Calculations on a surface N atom (bonded to 3 Al, and to Al of the adsorbate; 1.7 Å below the adsorbate-free surface's top heavy atom) beside the adsorbed product of the step N-AlMe2* + N2H4 → N-AlMe(NHNH2)* + CH4 (earlier: AlMe3 monomer binds at N-H and loses Me as CH4) on AlN(10-10), with one NH2 on each top Al and one H on each top N (coverage 1.08 per nm²) with r²SCAN+rVV10 (remark: the product may have lower forms) yield a shortest N-Al bond distance of 1.88 Å, a distance from N to its farthest bonded Al neighbor of 1.90 Å and a d(N–Al_ads) of 1.92 Å.